According to CCSD(T)//ωB97X-D3(BJ), the gas-phase protolysis SiH2(N(CH3)2)(OH) + H2O → SiH(N(CH3)2)(OH)2 + H2 has a 298 K reaction enthalpy of -107.7 kJ/mol. According to LAK on r2SCAN geometries, BAs:Be (F-43m, [Be] = 1.1×10²¹ cm⁻³, 3.12% of the B sublattice) (periodic array of neutral dopants, at the undoped r2SCAN lattice, no spin-orbit coupling) (remark: the same calculation in HSE06 missed its lab check) has a calculated shift in bandgap energy from the undoped to the doped crystal (host-like band edges) of -0.060 eV. According to LDA, a bilayer of H-MoSTe (S-Mo-Te from the bottom) on H-MoSTe (Te-Mo-S from the bottom) sliding from AbA BcB to AbA CaC stacking (sites lettered from the bottom, anions in capitals) (remark: the same calculation in r2SCAN+rVV10 missed its lab check; rough, as the gap is nearly or fully closed) has a Frenkel–Kontorova width of a shear-type domain wall of 3.35 nm. According to ωB97M-V/SMD//B3LYP-D4, the second intermediate in the aqueous cleavage of the Ge-N bond of GeF3-NH2 (a cluster model of the oxidised surface of a nitride of Ge) by HF with H3O⁺ (3 further explicit waters, etchant at 1 mol/L, its parts already together, associative path; at this point: adduct) has a Wiberg bond index (WBI) for the Ge-N bond to the departing group of 0.60, a central Ge atomic charge (IAO) of 1.93 e and an IAO-derived partial atomic charge on the N being displaced of -0.75 e. At the r2SCAN with semicore states level, a Zn atom (bonded to 4 O at 1.92 to 2.04 Å) in amorphous multicomponent oxide with In, Ga and Zn cations in a mole ratio of 2:1:2 (defect-free, quenched sample 7) (remark: such values missed their lab check; a learned potential made the glass) shows a ⁶⁷Zn quadrupolar coupling constant C_Q of -7.3 MHz. At the optB86b-vdW on r2SCAN geometries level, K migration by the vacancy mechanism in VN [P-6m2] (on V's site, paired with a vacancy of V) (remark: not checked against measurements; a structure wasn't relaxed in its final electronic state) shows a vacancy–solute binding energy, positive for attraction of 1.10 eV. According to r²SCAN, the nearest metal to an H on metal at an O vacancy holding one H (charge -1; with two electrons trapped on metals) in amorphous multicomponent oxide with In, Ga and Zn cations in a mole ratio of 5:1:6 (remark: such values missed their lab check, which had only other elements; a learned potential made the glass; most sites may ionize in a larger cell; some sites include a lasting rearrangement of the glass; most sites are probably less stable than at charge +1) has a mean absolute ¹¹⁵In NQCC (C_Q) for 8 sites occupied by In of 250 MHz, a ¹¹⁵In C_Q magnitude (min. of 8 In sites) of 126 MHz, a maximum magnitude of the ¹¹⁵In quadrupolar coupling constant C_Q over 8 In sites of 347 MHz and a site-to-site variation in the absolute ¹¹⁵In quadrupole coupling constant C_Q (1σ, 8 indium sites) of 82 MHz. At the harmonic transition-state theory on rev-vdW-DF2 level, SiHCl₃* dissociation into SiHCl₂* and Cl* on Si-terminated Mo₃Si(110) with 7.4 preadsorbed Br atoms per nm² (1.35 nm² cell) (remark: this method missed its lab check on clean surfaces' barriers; the barrier may be too high, as the path starts above the reactants' lowest state; the layer rearranges into a higher form than its reference, and a lower one may exist; a lower path may have been missed) shows a 200 °C forward rate constant, log10(k/s⁻¹) of -12.2, a 300 °C forward rate constant, log10(k/s⁻¹) of -8.1, a 400 °C forward rate constant, log10(k/s⁻¹) of -5.2 and a log₁₀ of the reaction probability per gas-surface collision at 300 °C, without blocking by the layer of -21.7. At the HSE06 band edges on the r2SCAN+rVV10 line-up level, a ferroelectric o-phase (Pca21) HfO₂ (001) layer between two grounded Mo (110) contacts (8 cation planes thick, bcc Mo strained to fit the film, abrupt single-domain model, polarization counted from cubic fluorite, with 1/2 O removed for each outermost cation at its top interface, polarized away from the top interface) (remark: this method missed its lab check) shows an n-type Schottky barrier with polarisation pointing away from the interface of 2.13 eV, an electron Schottky barrier height with polarization pointing toward the interface of 2.92 eV, a Schottky barrier for holes ΦBp (P away from the contact) of 4.04 eV and a hole injection barrier at the electrode to which the polarization points of 3.25 eV. At the RPBE level, a single Cu adatom on the Al_0.75Ru_0.25 top layer of Al(111) (remark: the same calculation in r2SCAN+rVV10 missed its lab check on metal adatoms; a lower site was missed; a lower site may have been missed; the adatom is metastable, as it's lower once it enters or rearranges the surface; the adatom is partly embedded, or the surface buckles under it; the added element's arrangement is assumed) shows an adsorption energy relative to the free atom (negative = bound) of -2.384 eV. At the r2SCAN on r2SCAN+rVV10 geometries level, the adsorbed product of the step O-Zr(NMe2)3* + H2O → O-Zr(NMe2)2(OH)* + HNMe2 (earlier: Zr(NMe2)4 binds at O-H and loses NMe2 as HNMe2) on hydroxylated hexagonal La2O3(0001), with 10.0 OH per nm² (coverage 0.83 per nm²) (remark: one of several forms of this termination; the surface is metastable, as it has a lower form; the product may have lower forms) shows an E_vac(with adsorbate) − E_vac(without adsorbate) of 0.75 eV. At the rev-vdW-DF2 level, the band of the Hf-O stretch of OH bonded to Hf (mixed with the motion of the slab's own bonds; the highest in wavenumber of 3 such; one mode per cell) at the reacting site before the step Hf-O-H* + TiCl4 → Hf-O-TiCl3* + HCl (earlier: HfCl4 binds at O-H and loses Cl as HCl, then H2O replaces the grafted group's Cl with OH, releasing HCl (three times)) on Q³ α-cristobalite SiO₂(101) surface (4.9 SiOH nm⁻²) (1.6 nm² cell) shows an average length of the bonds undergoing the stretching vibration of 1.925 Å. According to HSE06-D3(BJ)//r2SCAN+rVV10 with a ωB97M-V cluster correction, the etch step (*Si)GeCl3 + Cl(g) → *Si• + GeCl4(g) (Cl• breaking the last Ge-Si back bond, from the Ge side; once the site has reacted with 2 Cl2) on Cl-terminated Si₀.₅Ge₀.₅(100)-(2×1) surface with one Cl per dimer atom (at a site where one Ge atom starts bonded to Cl at 2.17, Cl at 2.18, Cl at 2.19, Si at 2.53 Å, 1.22 nm² cell) (remark: not checked against measurements; includes the strain of a crowded layer; one random arrangement of the alloy; without the halogen atom's spin-orbit coupling) has an adsorption energy of the unreacted molecule (negative = exothermic) of -0.20 eV, an energy of the separated products relative to the separated reactants of -3.51 eV and a reaction energy before product desorption, relative to the separated reactants of -3.92 eV. According to HSE06, a pair made of Fe substituting for Ga and B substituting for Ga (Fe_{Ga}–B_{Ga}) in wurtzite GaN (charge +1, spin 3, about C1 symmetry, nucleus: B with 3 N at 1.52 to 1.53 Å, part of the defect, 3.16 Å from the atom with the most spin) (remark: a state with opposed spins is lower; not HSE06's ground state; in a test radical the isotropic part was over 25% off the all-electron value) has a boron-11 hyperfine tensor eigenvalue closest to zero of 0.33 MHz, an intermediate-magnitude principal value of the ¹¹B hyperfine tensor of 0.72 MHz, a principal ¹¹B hyperfine coupling constant with the largest absolute value of 2.35 MHz and a core-polarization contribution to the ¹¹B isotropic hyperfine coupling constant of 0.03 MHz. At the r2SCAN molecular dynamics level, a recoiling P atom in GaP [F-43m] (bonded to 4 Ga, 144-atom cell at 0 K, kicked along [-0.08 -1 -0.75], 33° from pointing at a bonded neighbour, on a line that passes 0.6 Å from the P atom 3.8 Å ahead, one trajectory after a recoil of 20.6 eV) shows a PKA displacement magnitude Δr(t = 39.56 fs) of 2.96 Å, a PKA displacement magnitude Δr(t = 58.49 fs) of 3.71 Å, a PKA displacement magnitude Δr(t = 86.59 fs) of 4.51 Å, a PKA displacement magnitude Δr(t = 133.3 fs) of 5.38 Å, a PKA displacement magnitude Δr(t = 193.9 fs) of 5.32 Å and a PKA displacement magnitude Δr(t = 289.72 fs) of 5.71 Å. At the harmonic transition-state theory on RPBE//rev-vdW-DF2 level, surface Co(CO)₃(NO) splitting into Co(CO)₃ and NO, all adsorbed, on Co/Si-terminated CoSi(100) precovered with 5.1 CH₃ per nm² (1.17 nm² cell) (remark: the surface itself rearranges; the layer rearranges into a higher form than its reference, and a lower one may exist; an adsorbed state may be short-lived; the barrier may be too high, as the path starts above the reactants' lowest state; the saddle has no imaginary mode on a rigid slab; may be too fast, as any rise to the separated fragments isn't counted; further bonds break past the saddle; the reactant is unbound in this method, so this means little) shows a 200 °C forward rate constant, log10(k/s⁻¹) of 9.2, a 300 °C forward rate constant, log10(k/s⁻¹) of 9.7 and a 400 °C forward rate constant, log10(k/s⁻¹) of 10.1. According to PBEsol on HSE06 geometries, Mn substituting for Zr (Mn_{Zr}) in monoclinic ZrO₂ [P2₁/c] (charge +2, spin 1/2, about C1 symmetry, nucleus: Zr with 7 O at 2.03 to 2.33 Å, 3.94 Å from the atom with the most spin) (remark: not checked against measurements; the ground state is unsure; may be spin-contaminated) has a ⁹¹Zr quadrupole coupling constant CQ of -46.5 MHz. According to rev-vdW-DF2, the reaction HfCpNCl2* → HfCpCl2* + N* on Hf/N-terminated HfN(100) (remark: this method missed its lab check; the saddle has no imaginary mode on a rigid slab) has a forward barrier Ea,fwd, referenced to the adsorbed reactant of 1.98 eV. At the r²SCAN level, a free-standing 0.32 nm thick (11-20) film of Pd2Si [P-62m] (5 atomic layers, unlike faces with the top one Pd-terminated and cut 0.44 Å above the next Pd layer, 300 K, current along [1-100]) (remark: not checked against measurements) shows a CRTA conductivity divided by the bulk value at identical τ of 0.595. At the r2SCAN with HSE06 band edges level, Re on Ti's site in tetragonal PbTiO3 [P4mm] (remark: such peaks were too low in GaN) shows a peak photon energy emitted if hole capture by the +1 charge state is radiative of 0.77 eV. At the r2SCAN+rVV10//rev-vdW-DF2 level, the reaction Al(N(CH3)2)2(Me-amd)* → Al(N(CH3)2)(Me-amd)* + N(CH3)2* on Al/Cu-terminated θ-CuAl2(101) (Me-amd: N,N'-dimethylacetamidinate) (remark: the same calculation in rev-vdW-DF2 missed its lab check) shows a forward barrier Ea,fwd, referenced to the adsorbed reactant of 0.62 eV and a transition-state energy referenced to the vapor-phase reactant of -1.92 eV. According to HSE06 on r2SCAN geometries, an O atom (bonded to 1 In, 1 Ga and 2 Zn; 2.39 Å from the defect) at an O vacancy with one H 2.4 Å away (charge -1; as H on metal; the missing O was bonded to 2 In, 1 Ga and 1 Zn; the metals nearest to the vacant site are In at 1.7 Å, Ga at 1.9 Å, Zn at 2.3 Å, In at 2.6 Å and Zn at 3.4 Å) in amorphous multicomponent oxide with In, Ga and Zn cations in a mole ratio of 1:3:6 (remark: such values missed their lab check; a learned potential made the glass; it may ionize in a larger cell; metals trap two of the electrons, and in HSE06 such forms are almost never as stable as charge +1; the sign means little, as η is near 1) has a nuclear quadrupole coupling constant C_Q of ¹⁷O of 1.19 MHz. At the HSE06 level, a vacant Al site close to the coherent, pseudomorphic Al₀.₂₅Ga₀.₇₅N/GaN(0001) interface (3.5 Å into the Al0.25Ga0.75N from interface 2, the N face, (000-1), of GaN against Al0.25Ga0.75N, at a site bonded to 4 N) (remark: one site in one model; the defect moves or rebonds away from this site; a broken-symmetry spin state; this method missed its lab check) shows a defect effective U parameter centered on charge state +2 of 0.10 eV and a defect effective U parameter centered on charge state +1 of -0.30 eV. According to CCSD(T) with measured sublimation enthalpies and rev-vdW-DF2's formation energy of the solid, the reaction TiI4(g) + 4 SiH3Cl(g) → TiSi2(s) + 2 SiCl2(g) + 6 H2(g) + 2 I2(g) has a ΔH_298K for the reaction of 5.11 eV. At the ωB97X-D3(BJ) level, the gas-phase CpH elimination InCp + HI → InI + HCp shows a S(products) − S(reactants) at 298 K and 1 bar of 21.9 J/(mol K) and a change in zero-point energy on reaction of 13.2 kJ/mol. At the r²SCAN level, an O atom (bonded to 2 Ga and 1 Zn; 2.85 Å from the defect) at an O vacancy (charge +2; the missing O was bonded to 3 Ga; nearest metals Ga at 2.1 Å, Ga at 2.6 Å, Ga at 2.7 Å, Ga at 2.9 Å and Ga at 3.8 Å) in a-GaZnO (Ga:Zn = 5:1) (remark: such values missed their lab check; a learned potential made the glass; includes a lasting rearrangement of the glass) shows a nuclear quadrupole coupling constant C_Q of ¹⁷O of -5.95 MHz and a quadrupole asymmetry parameter η of 0.46. According to RPBE on r2SCAN geometries, an interstitial Fe atom (Feᵢ) in HfC [Fm3̄m] (remark: not checked against measurements) has a solution energy of Fe relative to bulk Fe of 5.95 eV. At the r2SCAN on r2SCAN+rVV10 geometries level, the adsorbed product of the step O-H* + O-Zr(NEtMe)3* → (O)2Zr(NEtMe)2* + HNEtMe (earlier: Zr(NEtMe)4 binds at O-H and loses NEtMe as HNEtMe) on OH-terminated amorphous InGaZnO₄ (6.9 OH nm⁻²) (coverage 0.86 per nm²) (remark: one small patch, and a learned potential made the glass; the surface is metastable, as it has a lower form; the product may have lower forms) shows an E_vac(with adsorbate) − E_vac(without adsorbate) of -0.23 eV. According to LAK on r2SCAN geometries, CdTe (F-43m) at a substitutional Br doping level of 9.0×10²⁰ cm⁻³ (Te-site dopant fraction x = 6.25%) (periodic array of neutral dopants, at the undoped r2SCAN+rVV10 lattice, no spin-orbit coupling) (remark: not checked against measurements; the sampled k-points may miss some valleys) has a penetration of the Fermi level into the conduction band of the impurity-free host with as many electrons in a uniform positive background of 1.094 eV. At the r²SCAN level, V_O + 2 F near the m-HfO₂(001)/a-SiO₂ interface (0.6 Å into the amorphous SiO2 from interface 1) (remark: one site in one model; involves a charge at which the stack's own anions bond to each other; the same calculation in HSE06 missed its lab check) shows an Et − EV (+2/0, m-HfO₂) of 0.22 eV. At the r2SCAN+rVV10 level, the polar Pca2₁ phase of HfO₂ with 3.12 cat.% Si and 3.12 cat.% Sn (stress-free, one quasi-random Hf30SiSnO64 cell, uniform polarization reversal with oxygen crossing the cation planes, through Pbcm) (remark: not checked against measurements) shows a ferroelectric switching barrier of 179.9 meV per formula unit, an end-point energy difference of the switching path (final minus initial) at fixed dopant arrangement of 1.6 meV per formula unit and a Ps = ΔP/2 along the c axis of 74.4 μC cm⁻². At the r2SCAN+rVV10 level, initially bare rutile GeO2(110), after replacing 0.9 O per nm² by 2 F each (1.07 nm² cell) (remark: sensitive to the slab's thickness) shows a mean Bader charge per added fluorine atom bonded to 2 Ge of -0.73 e and an average F-Ge distance for added F with 2 bonded Ge neighbors of 1.941 Å.